Computed values

Calculations on the etch step (*Si)(*SiH)2SiH + H2(g) → (*Si)(*SiH)SiH2 + *SiH2 (H2 breaking the Si-Si chain bond) on hydrogen-terminated silicon (110) with one Si-H bond per top-layer atom (1.25 nm² surface cell) with HSE06-D3(BJ)//r2SCAN+rVV10 with a ωB97M-V cluster correction (remark: r2SCAN+rVV10 missed its lab check on barriers) yield an activation energy Ea with respect to the adsorbed reactant state of 3.13 eV, a TS energy relative to isolated reactants of 3.09 eV and a backward barrier of 2.43 eV. With r2SCAN+rVV10, we obtain for the reaction Mo(C6H6)2 → Mo(C6H6)* + C6H6* at a full inhibitor layer of acetic acid (bound by AcOH → C2H3O2* + ½ H2; 7.4 per nm²) on bare (110) face of tungsten (1.48 nm² supercell) (remark: not checked against measurements; a surface atom is drawn up, over an unknown barrier; from a constrained structure, not a true saddle; includes a rearrangement of the surface; its electronic state is in doubt; the inhibitors move aside, over an unknown barrier) a reaction barrier from the adsorbed state of 9.78 eV. With RPBE//r2SCAN+rVV10, we obtain for the ligand transfer F* + Si(CH3)3(NMe2) → NMe2* + SiF(CH3)3, which hands NMe2 to a top Al atom (originally bonded to 3 O and 3 F) on fluorinated α-Al2O3(0001) with 15.3 F/nm² (1.37 nm² surface cell) (remark: r2SCAN+rVV10 missed its lab check on barriers; a higher saddle may lie on the way; a surface atom is also pulled from its site) an energy barrier from the adsorbed state of 1.96 eV, a transition state energy with respect to the separated reactants of 2.28 eV and a barrier for the reverse step, starting from the adsorbed products of 0.58 eV. With rev-vdW-DF2//r2SCAN+rVV10, we obtain for the ligand transfer O* + SOCl2 → O-SOCl* + Cl*, which hands Cl to a top Ti atom (originally bonded to 5 O) on bare anatase TiO2(101) (1.55 nm² cell) (remark: not checked against measurements) an energy barrier from the adsorbed state of 0.42 eV, a transition state energy with respect to the separated reactants of -0.25 eV, a barrier height for the reverse reaction of 0.79 eV and a highest overall barrier between any state and a later state on the energy profile of 0.42 eV.